Computed values

gas-phase dissociative ionization e⁻ + Cu(nacnac)(NH3) → Cu(nacnac) + NH3⁺ + 2 e⁻, nacnac: N,N'-dimethyl-2,4-pentanediiminato by r2SCAN-D4//ωB97X-D3(BJ) (remark: not checked against measurements) → thermochemical threshold energy at 0 K 10.72 eV